Calculated properties

PET-MAD-S 1.6 (machine-learned potential) run on Au2CuInSn4 (space group Pmn21) finished: volume = 23.2 Å³ per atom
GFN1-xTB (tight binding) run on GeSi (space group Pmma) finished: volume = 23.1 Å³ per atom